crystal  case  method  remark  E_B(Zr 3d5/2) (adsorbate-free surface E_vac = 0, calibrated to one experimental line) [eV]
ZrO2(-111) (monoclinic, clean surface)  surface Zr atom (bonded to 6 O, and to N of the adsorbate; 1.4 Å below the adsorbate-free surface's top heavy atom) beside intact adsorbed NF3, coverage 0.75 per nm²  r2SCAN ΔSCF on r2SCAN+rVV10 geometries  its lab check passed, but had no case like this; its calibration, in a metal, may not carry over; at best metastable, as a reacted form is lower; less sure for a transition metal in a compound  186.77